Computed values

Task: estimate the r²SCAN+rVV10 result for magnesium-doped zinc blende ZnO, 66.7 at.% on the cation sublattice (unstressed, disorder represented by a single Mg32Zn16O48 quasirandom cell) (remark: not checked against measurements).
Answer: total energy relative to the wurtzite structure 46.3 meV per formula unit

Q: What does PBE0-D3(BJ)//ωB97X-D3(BJ) give for the process LuI3(g) + e⁻ → LuI2(g) + I⁺(g) + 2e⁻ (remark: not checked against measurements; includes a large, rough spin-orbit shift)?
A: The minimum energy thermochemically required for the reaction at 0 K is 14.12 eV.

Q: What does ωB97M-V//ωB97X-D3(BJ) give for gaseous Rh(allyl)(CO)3 (name: (allyl)tricarbonylrhodium)?
A: The Rh 4d weight in the hole orbital created by vertical ionization is 55 %, the C 2p weight in the hole orbital created by vertical ionization is 20 %, the C 2s weight in the hole orbital created by vertical ionization is 12 %, the O 2p weight in the hole orbital created by vertical ionization is 6 %, the fraction of the vertically ionized orbital outside the occupied free-atom shells is 4 % and the r_rms of the orbital vacated on vertical ionisation is 1.6 Å.

Task: estimate the ωB97X-D3(BJ) result for gaseous Si(SiH3)Cl⁻ (doublet, anion of: chloro(silyl)silicon).
Answer: Hirshfeld charge of the central Si atom -0.34 e, summed Hirshfeld charge of the atoms in the silyl ligand -0.34 e, Hirshfeld charge of the chlorine atom -0.33 e, Hirshfeld spin population on the central Si atom 0.77, integrated Hirshfeld spin density on the silyl group 0.16 and Hirshfeld atomic spin population of chlorine 0.07